PbSi3 (space group Fmm2), same cell size and shape as SnSi3 / DFT (r2SCAN) / electronic density of states near the Fermi level (within about 0.2 eV): 0.033 states/eV per atom
SnSbTe3 (space group P21/m), same cell size and shape as GeSbTe3 / r²SCAN+rVV10 (remark: doubtful) / electronic density of states near the Fermi level (within about 0.2 eV): 0.404 states/eV per atom
SmIr2Sn2 (space group I4/mmm) / LDA (VWN) / electronic density of states near the Fermi level (within about 0.2 eV): 3.138 states/eV per atom / spin polarization near the Fermi level: 88.26 % / max. atomic spin moment ms: 5.634 Bohr magnetons
TaVGe (space group Imma) / DFT (r2SCAN) / electronic density of states near the Fermi level (within about 0.2 eV): 0.646 states/eV per atom
AgErS2 (space group R-3m) / PBEsol+SOC / electronic density of states near the Fermi level (within about 0.2 eV): 1.481 states/eV per atom / max. atomic spin moment ms: 2.499 Bohr magnetons / maximum on-site orbital magnetic moment (absolute value): 3.154 Bohr magnetons
TaNb2Cr2Mo (space group Cmmm) / DFT (PBEsol) / electronic density of states near the Fermi level (within about 0.2 eV): 0.771 states/eV per atom / Hill-averaged shear modulus GH: 79.36 GPa / modulus of elasticity (Hill average): 212.9 GPa / Poisson's ratio (Hill): 0.341 / vL (polycrystal): 5.627 km s⁻¹ / polycrystalline shear wave velocity: 2.763 km s⁻¹
InGa3AsSb3 (space group R3m) / DFT (LDA) / electronic density of states near the Fermi level (within about 0.2 eV): 0.070 states/eV per atom
WGe (space group P213) / hybrid DFT (HSE06) / electronic density of states near the Fermi level (within about 0.2 eV): 0.461 states/eV per atom
WRuCoNi (space group Pmmm), ε_biax = +1% in the (001) plane / hybrid DFT (HSE06) / electronic density of states near the Fermi level (within about 0.2 eV): 0.441 states/eV per atom / spin polarization near the Fermi level: 24.66 % / max. atomic spin moment ms: 1.985 Bohr magnetons
MgMoCl6 (space group R-3) / optB88-vdW / electronic density of states near the Fermi level (within about 0.2 eV): 0.568 states/eV per atom / spin polarization near the Fermi level: 100 % / max. atomic spin moment ms: 1.705 Bohr magnetons
MoW3 (space group Immm), ε_biax = +2% in the (010) plane / hybrid DFT (HSE06) / electronic density of states near the Fermi level (within about 0.2 eV): 0.344 states/eV per atom / average band velocity magnitude at EF: 8.407 10⁵ m/s / strain-induced change in total energy: 21.62 meV per atom / avg. in-plane stress (+ = tension): 10.59 GPa
Pt5Pb3 (space group Cmmm) / DFT (PBEsol) / electronic density of states near the Fermi level (within about 0.2 eV): 0.548 states/eV per atom
TaPt (space group Cmcm), +1.5% biaxial strain in the (010) plane / hybrid DFT (HSE06) / electronic density of states near the Fermi level (within about 0.2 eV): 0.483 states/eV per atom / average band velocity magnitude at EF: 4.291 10⁵ m/s / strain-induced change in total energy: 10.02 meV per atom / avg. in-plane stress (+ = tension): 6.567 GPa
Ti2Rh4Ni2B (space group I4/mmm) / rMS-RPBEl / electronic density of states near the Fermi level (within about 0.2 eV): 0.648 states/eV per atom
KRbAuBr3F (space group Pm) / DFT (PBEsol) / electronic density of states near the Fermi level (within about 0.2 eV): 0.395 states/eV per atom / Hill-averaged shear modulus GH: 7.28 GPa / modulus of elasticity (Hill average): 18.67 GPa / Poisson's ratio (Hill): 0.282 / vL (polycrystal): 2.261 km s⁻¹ / polycrystalline shear wave velocity: 1.246 km s⁻¹
bct indium, -1% strain applied along the [001] axis / hybrid DFT (HSE06) / electronic density of states near the Fermi level (within about 0.2 eV): 0.382 states/eV per atom / average band velocity magnitude at EF: 17.27 10⁵ m/s